First-principles data

Calculations on the reaction Al(EtCp)* → Al* + (EtCp)* on Al-terminated NiAl(100) with RPBE//rev-vdW-DF2 (remark: the barrier may be far too high, as the path may not begin at the reactant's lowest pose) yield a transition-state energy relative to the gas-phase reactant of -1.10 eV.
With optB88-vdW//rev-vdW-DF2, we obtain for the reaction Mo(PhEt)2* → Mo(PhEt)* + PhEt* on Mo(110) precovered with 1.1 PhEt per nm² (1.75 nm² cell, PhEt: ethylbenzene) (remark: the same calculation in rev-vdW-DF2 missed its lab check on clean surfaces' barriers; any barrier to entering the layer is left out; only an estimate, as no saddle converged) a transition-state energy relative to the gas-phase reactant of -0.72 eV.
With r2SCAN+rVV10//rev-vdW-DF2, we obtain for the decomposition of Ti(CH₃)Cl₃* to Ti(CH₃)Cl₂* + Cl* over aluminum-terminated Al₃Ti(110) with preadsorbed hydrogen (17.1 atoms/nm²) (1.4 nm² surface supercell) (remark: the same calculation in rev-vdW-DF2 missed its lab check on clean surfaces' barriers; the search may have missed a lower arrangement of the layer; any barrier to entering the layer is left out) a transition-state energy relative to the gas-phase reactant of -0.91 eV.
With RPBE//rev-vdW-DF2, we obtain for the reaction Rh(cod)(Cp)* → Rh(cod)* + (Cp)* on Rh(111) precovered with 1.3 (Cp) per nm² (1.57 nm² cell, cod: 1,5-cyclooctadiene) (remark: the path may rise further; any barrier to entering the layer is left out; only an estimate, as no saddle converged) a transition-state energy relative to the gas-phase reactant of 1.15 eV.